{"formula": "Ti2Mo2C3", "sg": "R-3m", "case": "neutral Ti vacancy, 28-atom cell", "xc": "HSE06", "density of states N(E) averaged over approximately E_F ± 0.4 eV [states/eV per atom]": 0.242}
{"formula": "HfTa3C2", "sg": "P-3m1", "case": "substitutional Na impurity at the Hf site, dopant: Na, 25%", "xc": "LDA", "density of states N(E) averaged over approximately E_F ± 0.4 eV [states/eV per atom]": 0.568}
{"formula": "Pt5InBi", "sg": "P4/mmm", "xc": "HSE06", "density of states N(E) averaged over approximately E_F ± 0.4 eV [states/eV per atom]": 0.214}
{"formula": "TaWS2Se2", "sg": "R3m", "xc": "rVV10", "density of states N(E) averaged over approximately E_F ± 0.4 eV [states/eV per atom]": 0.378, "shear modulus (VRH average) [GPa]": 30.91, "polycrystalline Young's modulus (Hill) [GPa]": 77.83, "C11 [GPa]": 179.6, "C12 [GPa]": 51.61, "C13 [GPa]": 14.66}